Computed values

gaseous MoO2(OMe) (name: methoxodioxomolybdenum) was studied in binary-encounter-Bethe (BEB) theory on Hartree-Fock orbitals with an ωB97M-V threshold (remark: not checked against measurements; Hartree-Fock's electronic state may differ from DFT's), where its peak total electron-impact ionization cross section equals 10.4 Å² and its electron energy at the peak of the ionization cross section equals 93 eV.